Computed values

a 3-atom Fe cluster on bare Si(100), with buckled dimers (p(2×2)) (lowest form found, unreacted with the surface) was studied in DFT-PBEsol (remark: the same calculation in r2SCAN+rVV10 missed its lab check; may include a change of the surface itself; an atom lies within the surface; rests on an intact structure that is metastable against reacting with the surface; the flat form isn't level), where its energy per atom relative to the bulk metal equals 0.59 eV and its binding energy per atom against free atoms (positive if bound) equals 5.07 eV.
Within DFT-PBEsol, the clean m-HfO₂(1̄11) surface with an adsorbed Ti_4 cluster (lowest form found, unreacted with the surface) (remark: the same calculation in r2SCAN+rVV10 missed its lab check) is found to have an energy per atom relative to the bulk metal of 1.37 eV and a binding energy per atom against free atoms (positive if bound) of 4.45 eV.
tantalum cluster (n = 2) on a monolayer MoTe₂ support (lowest form found, unreacted with the surface) was studied in DFT-PBEsol (remark: the same calculation in r2SCAN+rVV10 missed its lab check; a cluster changed between flat and heaped in this method; the heaped form may be barely stable, or a saddle), where its energy per atom relative to the bulk metal equals 4.63 eV and its binding energy per atom against free atoms (positive if bound) equals 4.31 eV.
the Co_4 cluster on α-cristobalite SiO₂(101) (4.9 NH₂/nm²) (lowest form found, unreacted with the surface) was studied in r2SCAN+rVV10 (remark: this method missed its lab check; may include a change of the surface itself; rests on an intact structure that is metastable against reacting with the surface; the surface is metastable, as it has a lower form; the reference is hcp Co, though this method puts fcc lower), where its energy per atom relative to the bulk metal equals 2.47 eV.
Co_5 on clean hexagonal La₂O₃(0001) (lowest form found, unreacted with the surface) was studied in r2SCAN+rVV10 (remark: this method missed its lab check; the reference is hcp Co, though this method puts fcc lower), where its energy per atom relative to the bulk metal equals 1.81 eV.
Cu_2 cluster on the clean IrO₂(110) surface (lowest form found, unreacted with the surface) was studied in r2SCAN+rVV10 (remark: this method missed its lab check; the thin slab distorts), where its energy per atom relative to the bulk metal equals 0.34 eV and its binding energy per atom against free atoms (positive if bound) equals 3.79 eV.
rhenium cluster (n = 5) on a monolayer MoSe₂ support (lowest form found, unreacted with the surface) was studied in DFT-PBEsol (remark: the same calculation in r2SCAN+rVV10 missed its lab check), where its energy per atom relative to the bulk metal equals 3.57 eV and its binding energy per atom against free atoms (positive if bound) equals 5.22 eV.
Within r2SCAN+rVV10, a 4-atom Ni cluster on β-Si3N4(10-10) with 4.5 NH2 and 4.5 NH per nm² (lowest form found, unreacted with the surface) (remark: this method missed its lab check; an atom lies within the surface) is found to have an energy per atom relative to the bulk metal of 2.00 eV and a binding energy per atom against free atoms (positive if bound) of 2.85 eV.